Task: estimate the MVS result for Na substituting for Hf in HfS3 (P21/m) (1 in 8).
Answer: total spin magnetic moment of the cell 0.997 Bohr magnetons and largest local spin magnetic moment μ_spin 0.164 Bohr magnetons

Q: What does MS-B86bl give for a neutral missing P atom (v_P) (next to 1 Ga and 3 In) in trigonal Ga4In2P3Sb3 (P3m1) (48-atom cell) (remark: doubtful)?
A: The total spin magnetic moment of the cell is 0.333 Bohr magnetons and the largest local spin magnetic moment μ_spin is 0.032 Bohr magnetons.

Q: What does r2SCAN+rVV10 give for Bi substituting for W in SrWO4 (C2/c) (1 in 4)?
A: The total spin magnetic moment of the cell is 1 Bohr magnetons and the largest local spin magnetic moment μ_spin is 0.271 Bohr magnetons.

Task: estimate the PBEsol0 result for a neutral missing Ag atom (v_Ag) (5-fold site) in triclinic CuAg2PO4 (P1) (32-atom cell).
Answer: total spin magnetic moment of the cell 0.999 Bohr magnetons and largest local spin magnetic moment μ_spin 0.729 Bohr magnetons